First-principles data

formula, space group, case, functional, BTE-calculated κ_latt in the direction of easiest heat flow at 300 K (DFT-HSE06) [W/(m K)], average lattice thermal conductivity without isotope scattering at 300 K from the Boltzmann transport equation using HSE06 [W/(m K)], "relative contribution of four-phonon processes to the scattering of heat-carrying modes at 300 K, from the Boltzmann transport equation with HSE06 [%]", phonon MFP at 50% of cumulative κL at 300 K from the HSE06 Boltzmann transport equation [nm], lattice thermal conductivity along the a axis at 300 K from the Boltzmann transport equation with HSE06 [W/(m K)], HSE06 phonon thermal conductivity in the b direction at 300 K from Boltzmann transport theory [W/(m K)]
Cu2Nb4O11, No. 4, temperature: 300, DFT-HSE06, 2.75, 2.40, 9.2, 16.6, 2.54, 2.28
chalcopyrite zinc germanium nitride, -, temperature: 300, DFT-HSE06, 70.62, 71.78, 3.2, 310.6, 62.96, 62.96
Mg4Se3S, No. 215, temperature: 300, DFT-HSE06, 16.60, 17.78, 12.3, 121.1, 16.60, 16.60
TiGe2O6, No. 136, temperature: 300, DFT-HSE06, 21.52, 18.35, 4.1, 48.7, 16.20, 16.20